Computed values

Calculations on tetragonal Hf0.5Zr0.5O2:Si,Ce (P42/nmc, 6.25% Si and 6.25% Ce relative to all cations) (zero stress, one Hf14Zr14Si2Ce2O64 special quasirandom structure (SQS)) with r2SCAN+rVV10 (remark: the tetragonal cell is distorted, and is tetragonal only on average) yield an effective number of nearest neighbors of Ce of 7.2, an average bond distance of Ce to its bonded neighbors of 2.291 Å, an effective number of nearest neighbors of O of 2.9 and an average bond distance of O to its bonded neighbors of 2.076 Å.